Simulation summary

We ran SOGGA11 on Al2Ga4Ca3 (space group #12) and found that its electronic density of states near the Fermi level (within about 0.2 eV) is 0.382 states/eV per atom.
When chlorogermane (GeH3Cl) (space group #36) (-1% (001) biaxial strain) is calculated with rVV10, the electron band mass is 0.50 m_e.
When GaFePdHf (space group #119) (applied [001]–[110] shear of +2.4%) is calculated with PBEsol+DMFT, the largest local d moment surviving at long times in the paramagnet is 0.976 μB, the max. d-shell μ_inst is 1.890 μB and the quasiparticle mass renormalisation is 2.443.
When LaCoIr (space group Imma) (at 5 GPa) is calculated with MACE-MPA-0 (machine-learned potential) (remark: without LO-TO splitting), the top zone-centre optical mode is 205 1/cm.
When ordered Co3PdSi0.5Ge1.5 (space group #156) is calculated with LDA, the electronic density of states near the Fermi level (within about 0.4 eV) is 0.954 states/eV per atom and the max. atomic spin moment ms is 0.001 μB.
We ran DSH on UH2O4 (space group Cmce) (+2% biaxial strain in the (100) plane) and found that its calculated direct band gap is 6.137 eV.
We ran DD-RSH-CAM on C16H4F6P2Te2 (space group #2) and found that its calculated direct band gap is 2.470 eV.
We ran SCAN0 on černýite (copper cadmium tin sulfide) (+1% axial strain along [110] at fixed cross-section) and found that its calculated direct band gap is 1.988 eV. Experiment gives unstrained Cu2CdSnS4 (tetragonal, I-42m) a band gap of 1.38 eV.
We ran r2SCAN on Al7Ti2Pt5 (space group #65) and found that its atomic volume is 14.7 Å³/atom.
We ran MVS on Sr2CdPd4Sb3 (space group P-4m2) (remark: doubtful) and found that its electronic density of states near the Fermi level (within about 0.2 eV) is 0.383 states/eV per atom.
We ran rVV10 on C6H15Cl3CuN2O (space group #33) (remark: without LO-TO splitting) and found that its top zone-centre optical mode is 3244 1/cm.
We ran HSE06 on OsAc2NaSe6 (space group #225) and found that its calculated energy band gap is 0.00 eV.
When CuPTe3 (space group #36) is calculated with LDA, the calculated energy band gap is 0.00 eV.
We ran vdW-DF2 on AlPtCoRh (space group #47) (++− spin pattern) (remark: doubtful: it relaxed to a cell whose proportions differ from the given one's by over 8%) and found that its magnetization M is 0.20 μB per atom.
When CeSeF (space group #129) (at the lattice parameters of CeSF) is calculated with PBEsol, the R at 589 nm is 26.93 %, the refractive index at a wavelength of 589 nm is 2.993, the 589 nm extinction coefficient is 0.664, the refractive index at a wavelength of 193 nm is 2.536 and the 193 nm extinction coefficient is 2.185.
We ran MACE-MPA-0 (machine-learned potential) on In7P4Sb3 (space group #160) and found that its lowest zone-centre optic mode frequency (negative when imaginary) is 20.60 1/cm.